crystal, space group, case, functional, remark, result
ZnSiSb2, R3m, -, DFT (PBE), -, density of states within about 0.4 eV of the Fermi level 0.245 states/eV per atom
GaAlNAs, #25, "carbon-for-nitrogen substitution (C_N), 1 in 8", DFT (PBE), "doubtful: the average over energy may be far from the value at the Fermi level itself, and can even change the other way", density of states within about 0.4 eV of the Fermi level 0.176 states/eV per atom
CoPtNi, #129, "palladium-for-platinum substitution (Pd_Pt), 25% Pd", revTPSS, -, density of states within about 0.4 eV of the Fermi level 1.146 states/eV per atom; spin polarisation near the Fermi level -58.57 %; net spin moment of the cell 11.11 μB; largest spin moment on one atom 1.814 μB
TaSSe, P63mc, "neutral S vacancy, 24-atom cell", rev-vdW-DF2, -, density of states within about 0.4 eV of the Fermi level 0.504 states/eV per atom